- BiLaRb2TeS3 (Pm): LDA ΔEf -1.33 eV atom⁻¹
- TiNb2HfN2 (Pm): SevenNet-l3i5 (machine-learned potential) ΔEf -1.11 eV atom⁻¹